First-principles data

When Ga2MnLa (P4/mmm) ((001)-plane biaxial strain: +1.2%) is calculated with GGA-PBE, the total magnetic moment per atom is 0.85 μB per atom.
We ran AM05 on V2HgP4O14 (P-1) ((010)-plane biaxial strain: -3%) (remark: doubtful) and found that its total energy per atom referenced to zero strain is 8.265 meV/atom and its average in-plane stress (tensile positive) is -3.883 GPa.
We ran SevenNet-l3i5 (machine-learned potential) on PtCoGe2Si2 (R-3m) (remark: without LO-TO splitting) and found that its top zone-centre optical mode is 278 cm^-1.
We ran GGA-PBEsol on NbSF2 (P4/mmm) (biaxially strained by -4.5% in the (001) plane, cell otherwise fixed) and found that its avg. NN distance r_NN is 2.036 Å, its minimum first-shell distance around Nb is 1.935 Å and its first-shell Nb bond distance (max.) is 1.935 Å.